## SiO₂(101) (α-cristobalite, 4.9 single silanols/nm²), band of the O-H stretch of weakly hydrogen-bonded OH bonded to Si (the lower in wavenumber of 2 such; one mode per cell) at the reacting site before the step O-H* + RuCp2 → O-Ru(C5H5)* + CpH, 1.6 nm² cell
rev-vdW-DF2 results
remark: such values missed their lab check in r2SCAN+rVV10
vibrational frequency in the harmonic approximation: 3540 cm^-1

## non-crystalline La₂Si₂O₇, one Ar atom
r²SCAN+rVV10 results
remark: not checked against measurements; a learned potential made the glass
incorporation energy at the lowest-energy site (relative to the isolated gas species, negative if bound, median of 5 supercells): 0.37 eV
dissolution energy at the most favorable site including zero-point energy (referenced to the free gas, negative for binding, median across 5 cells): 0.40 eV